Q: What does optB88-vdW give for HfFe₄Zr (F4̄3m, no. 216) (with the lattice vectors of HfFe₄Pd)?
A: The calculated bandgap energy is 0.00 eV.

Task: estimate the GAM result for WRu₃ (Imm2, no. 44) (-1.5% uniaxial deformation along [001]).
Answer: calculated bandgap energy 0.00 eV

Task: estimate the hybrid DFT (HSE06) result for Hg₃Zn₅S₅Se₃ (P3m1, no. 156) (+1% biaxial strain in (0001), no Poisson relaxation).
Answer: calculated bandgap energy 0.74 eV

Q: What does RS-DDH give for BaSr₂Sc₄O₉ (R3̄m, no. 166)?
A: The calculated bandgap energy is 4.63 eV.

Q: What does hybrid DFT (HSE06) give for bismuth trisulfide (Pccn, no. 56) (biaxial ε∥ = +2.4%, (001) plane)?
A: The calculated bandgap energy is 2.51 eV.
As measured, unstrained Bi2S3 (orthorhombic, Pnma) has a band gap of 1.25 eV.

Q: What does ωB97X give for NaLiZnTe2 (P3m1) (+1.5% biaxial strain in the (0001) plane)?
A: The calculated bandgap energy is 5.74 eV.

Task: estimate the DFT (LDA) result for VMn2Ge (P4/mmm) (+1.2% biaxial strain in the (100) plane).
Answer: calculated bandgap energy 0.00 eV

Task: estimate the DD-RSH-CAM result for Sn2O3H2 (R-3).
Answer: calculated bandgap energy 5.27 eV

Task: estimate the DFT (r2SCAN) result for Sr₃BiO₆ (R3̄, no. 148) (-0.5% uniaxial deformation along [0001]).
Answer: calculated bandgap energy 0.00 eV

Q: What does DFT (r2SCAN) give for Au₃CoIn₂ (P3m1, no. 156)?
A: The calculated bandgap energy is 0.00 eV.

Task: estimate the hybrid DFT (HSE06) result for HfZrSnTe₆ (P3m1, no. 156).
Answer: calculated bandgap energy 0.00 eV

Q: What does DFT-PBEsol give for MgCdZn2O4 (Pm) (+1% biaxial strain in the (010) plane)?
A: The calculated bandgap energy is 0.71 eV.